Computed values

- the reaction Ni(s) + H2O2(g) → NiO(s) + H2O(g): rev-vdW-DF2 (remark: not checked against measurements) ΔE$_{elec}$ of reaction -2.51 eV, ΔG$_{rxn}$ (200 °C, each gas at 1 bar) -2.45 eV, ΔG$_{rxn}$ (300 °C, each gas at 1 bar) -2.43 eV, ΔG$_{rxn}$ (400 °C, each gas at 1 bar) -2.41 eV
- gas-phase reaction MgCpMe → MgCp + Me: a collision-limit estimate on r²SCAN-D4//PBE0-D3(BJ) (remark: not checked against measurements) upper-limit estimate of log10(k$_∞$ / s⁻¹) at T = 200 °C -9.9, upper-limit estimate of log10(k$_∞$ / s⁻¹) at T = 300 °C -5.2, upper-limit estimate of log10(k$_∞$ / s⁻¹) at T = 400 °C -1.8
- Ge (germanium) in Fd$\bar{3}$m, #227, ordered C-for-Ge substitution (1 per 16 Ge sites), electrically neutral F$\bar{4}$3m cell of Ge$_{15}$C, tensile test along [111], fully relaxed apart from the imposed strain: GGA-PBEsol (remark: not checked against measurements; earlier instabilities weren't tested) ideal tensile strength (ITS, first local maximum in true stress) 11.0 GPa, engineering strain corresponding to the ideal tensile strength 20 %, solute-induced relative change in the host's ideal strength in tension -18.9 %
- gas-phase protolysis SiH(CH3)3 + CH3C(O)OH → Si(CH3)3(OC(CH3)(O)) + H2: transition-state theory with Eckart tunneling on PBE0-D3(BJ)//ωB97X-D3(BJ) (remark: the same calculation in ωB97M-V missed its lab check on rates) decadic logarithm of the reaction rate constant in cm³ per molecule per second at 100 °C in the high-pressure limit -28.8, decadic logarithm of the reaction rate constant in cm³ per molecule per second at 200 °C in the high-pressure limit -25.8, decadic logarithm of the reaction rate constant in cm³ per molecule per second at 300 °C in the high-pressure limit -23.9, decadic logarithm of the reaction rate constant in cm³ per molecule per second at 400 °C in the high-pressure limit -22.4
- monoclinic hafnium oxide, lanthanum dopant on a hafnium site adjacent to a silicon dopant on a hafnium site, defect charge of -1: r²SCAN ⟨q$_{Bader}$⟩ over 2 O atoms at 3.6 Å from the defect centre -1.33 e, Q_O (Bader, single atom at r = 3.7 Å from the defect centre) -1.29 e, Q_Hf (Bader, single atom at r = 3.8 Å from the defect centre) 2.62 e, Q_O (Bader, single atom at r = 3.9 Å from the defect centre) -1.35 e, Q_O (Bader, single atom at r = 4.1 Å from the defect centre) -1.32 e, Q_Hf (Bader, single atom at r = 4.5 Å from the defect centre) 2.64 e
- amorphous SiO$_2$ bearing F, in a rearranged configuration, one impact of a neutral 5 eV O atom, θ = 0°, impact point 0.1 Å from the uppermost Si atom, impact parameter 0.89 Å to an F at +0.8 Å and 0.10 Å to an Si at −0.4 Å relative to the top, T$_s$ = 0 K, at the instant of maximum projectile force: r²SCAN molecular dynamics (remark: the total energy wasn't well conserved; one trajectory, not a mean; a learned potential made the glass) instantaneous projectile kinetic energy 2.53 eV
- the reaction cyclo[C(CH3)(SiI3)CHCHCHCH]* → (MeCp)* + SiI3* on Si-terminated HfSi(210) (axes b < c < a): harmonic transition-state theory on RPBE//rev-vdW-DF2 (remark: it probably has a faster way to split; further bonds break past the saddle) log10 of the reaction probability per gas-surface collision at 300 °C -6.6
- layered hexagonal (held flat) ZnS with Cd on 8.33% of the cation sites, stress-free, one quasi-random Zn44Cd4S48 cell: r²SCAN+rVV10 average Bader charge of Zn 1.00 e, average Bader charge of Cd 0.98 e, average Bader charge of S -1.00 e
- adsorbed O$_3$ on rutile GeO$_2$(110) after fluorination to 5.6 terminal plus 5.6 bridging F per nm², non-dissociative adsorption, θ = 0.93 nm⁻²: rev-vdW-DF2//r²SCAN+rVV10 (remark: not checked against measurements; depends on the slab's thickness) electronic adsorption energy ΔE$_{ads}$, exothermic negative -0.20 eV
- reaction Ir(EtCp)(CO)2* → Ir(CO)2* + (EtCp)* on Ir(111) precovered with 5.6 NH per nm², A = 1.61 nm²: RPBE//rev-vdW-DF2 (remark: the layer has a lower arrangement that the search missed; the barrier may be too high, as the path starts above the reactants' lowest state; the layer rearranges into a higher form than its reference, and a lower one may exist; the search may have missed a lower arrangement of the layer; no saddle, and the path may rise further) E$_{max}$ of the proposed path vs. gas-phase reactant 0.70 eV
- the reaction Al(CH3)2Cl* → Al(CH3)Cl* + CH3* on Al-terminated Al3Ti(110) precovered with 3.6 N(CH3)2 per nm², 1.4 nm² cell: harmonic transition-state theory on RPBE//rev-vdW-DF2 (remark: an adsorbed state may be short-lived; the layer rearranges into a higher form than its reference, and a lower one may exist; no saddle, as the path falls straight to the products; may be too fast, as any rise to the separated fragments isn't counted; the reactant is unbound in this method, so this means little) log10(k$_f$/s⁻¹) at 200 °C -0.5, log10(k$_f$/s⁻¹) at 300 °C 1.4, log10(k$_f$/s⁻¹) at 400 °C 2.7
- Y-doped, O-deficient tetragonal Hf$_{0.75}$Zr$_{0.25}$O$_2$ (P42/nmc) with Y on 12.5% of cation sites and compensating vacancies on 3.12% of O sites, 0 GPa, Hf$_{21}$Zr$_7$Y$_4$O$_{62}$ quasirandom supercell, single configuration: r²SCAN (remark: the same calculation in r2SCAN+rVV10 missed its lab check; the tetragonal cell is distorted, and is tetragonal only on average) direction-averaged clamped-strain static permittivity 29.9, ε$_{min}$^S (static, smallest principal value) 22.8, second-largest principal static permittivity at constant strain 30.9, maximum principal static dielectric constant, strain-clamped 35.9
- alpha-alumina, chlorine dopant on an oxygen site adjacent to a fluorine dopant on an oxygen site, charge -1, spin 1/2, about C1 symmetry, nucleus: Al with 5 O at 1.83 to 2.23 Å, 2.44 Å from the atom with the most spin: PBEsol on HSE06 geometries (remark: this charge is never the stable one) ²⁷Al C$_Q$ -14.0 MHz, net spin within the atom's Voronoi cell 0.236 electrons
- Nb in Im-3m, in shear on (110) along [001], other stresses relaxed: r²SCAN (remark: the structure may change to another form before the highest stress) true stress in shear at 21% strain 7.09 GPa, true stress in shear at 24.5% strain 9.53 GPa, true stress in shear at 28% strain 12.0 GPa, true stress in shear at 31.5% strain 14.2 GPa
- amorphous gallium zinc oxide with an atomic Ga:Zn ratio of 1:2, O atom (neighbours Ga at 1.82 Å (which has 4 O), Zn at 1.95 Å (4 O), Zn at 1.96 Å (4 O)), pristine, quenched model 5: r²SCAN ΔSCF (remark: not checked against measurements; a learned potential made the glass) oxygen 1s core-level binding energy minus its mean value in the film without defects 0.04 eV
- 4H-silicon carbide in P6$_3$mc, #186, beryllium dopant on a silicon site adjacent to a titanium dopant on a silicon site, ground-state configuration in each charge state: DD-r²SCAN (remark: the spin is unsure; not checked against measurements) Ω$_{rel}$ at q = 0 4.4 Å^3, formation energy sensitivity to equibiaxial tensile strain in the (001) plane for the defect with charge 0, ∂E$_{form}$/∂ε -163 meV/%, strain derivative of the defect formation energy for uniaxial stress along [100] (tensile strain positive), charge state 0, minimum over defect orientations -73 meV/%, rate of change of the formation energy with uniaxial-stress tensile strain along [100], q = 0, highest value over orientations -49 meV/%